First-principles data

## Rb2CoI4 [#11]
r2SCAN+U+rVV10 results
remark: without LO-TO splitting
highest zone-center phonon frequency: 211 cm⁻¹

## CeNF [#129], at 600 K
r2SCAN results
frequency below which heat is carried in 100 nm grains (50%): 140 cm-1
frequency below which heat is carried in 100 nm grains (90%): 430 cm-1

## SrAg2TeSe [#156]
r2SCAN and r2SCAN+rVV10 results
static dielectric constant: 13.6

## TiCoBi [F-43m], at 600 K
r2SCAN results
median free path (heat carriers): 39 nm
median speed (heat carriers): 2.2 km/s
median lifetime (heat carriers): 16 ps

## Tb7CoI12 [R-3]
r2SCAN+rVV10 results
mean phonon frequency: 95 cm-1
Debye temperature of the mean phonon frequency: 182 K
widest phonon gap: 98 cm-1
zero point energy: 17.6 meV/atom
isochoric specific heat at 298 K: 0.181 J/(g K)

## Se [#20]
r2SCAN + spin-orbit coupling results
undoped conductivity over relaxation time (a, 900 K): 0.0024 ×10¹⁸ per Ω m s
undoped conductivity over relaxation time (b, 900 K): 0.0016 ×10¹⁸ per Ω m s
undoped conductivity over relaxation time (c, 900 K): 0.0027 ×10¹⁸ per Ω m s

## Rb2O2 [Immm]
r2SCAN results
electron Frohlich coupling: 3.44
electron polaron binding: 129 meV
electron polaron mass: 1.5 m_e
hole Frohlich coupling: 6.91
mean longitudinal polar phonon: 36 meV

## LaCoC2 [#9]
r2SCAN results
mean phonon frequency (La): 125 cm-1
mean phonon frequency (Co): 217 cm-1
mean phonon frequency (C): 601 cm-1

## β-AgVO3 [#8]
r2SCAN results
remark: signs depend on the cell's orientation
Pockels coefficient (r11): 0.14 pm/V
Pockels coefficient (r13): -0.05 pm/V
Pockels coefficient (r53): -0.04 pm/V
Pockels coefficient (r23): -0.04 pm/V

## Heusler Ni2TaGa
r2SCAN results
nearest neighbours (Ni–Ga): 2.56 Å
nearest neighbours (Ni–Ta): 2.56 Å

## Nb2NiSe2S4 [#12]
r2SCAN+rVV10 results
highest phonon frequency: 408 cm-1
mean phonon frequency: 228 cm-1
Debye temperature of the mean phonon frequency: 437 K
widest phonon gap: 0 cm-1
zero point energy: 42.4 meV/atom
isochoric specific heat at 298 K: 0.377 J/(g K)

## cervantite (SbO2)
r2SCAN results
remark: signs depend on the cell's orientation
piezoelectric stress coefficient (e15): -0.56 C/m²
piezoelectric stress coefficient (e24): 0.21 C/m²
piezoelectric stress coefficient (e31): 0.10 C/m²
piezoelectric stress coefficient (e32): 0.31 C/m²
piezoelectric stress coefficient (e33): 0.21 C/m²